Calculated properties

With WC, we obtain for BaTiO3 (Amm2, No. 38) an electron effective mass of 0.70 m_e. Experiment gives BaTiO3 (P4mm) an electron mass of 6.5 m_e (n-type). Calculations on TaIrCo4 (F-43m, No. 216) (-1.5% biaxial strain parallel to (001)) with DFT (PBEsol) yield a mean density of states in a window of roughly ±0.2 eV centred on E_F of 1.676 states/eV per atom, a spin polarisation near the Fermi level of -53.83 %, a largest single-site spin moment (m_max) of 1.163 μB, an E_MAE (easy axis > 0) of -0.056 meV per atom, a K_MCA (> 0 for an easy axis) of -0.775 MJ/m³ and an orbital part of the moment on the most strongly magnetic element of 0.049 μB. Calculations on LaHfPO6 (P312, No. 149) with DFT (PBEsol) yield a second-order elastic constant C13 of 101.3 GPa, a second-order elastic constant C33 of 194.0 GPa, a second-order elastic constant C44 of 59.31 GPa, a Poisson's ratio (Voigt–Reuss–Hill average) of 0.327, a longitudinal sound velocity v_l (polycrystalline) of 6.144 km/s and a polycrystalline shear wave velocity of 3.114 km/s. Calculations on C6H16B2Cl4N2 (P-1, No. 2) (+3% biaxial strain parallel to (001)) with r²SCAN+D3(BJ) yield a total energy per atom referenced to zero strain of 1.113 meV per atom and an average in-plane stress (tensile positive) of 0.514 GPa.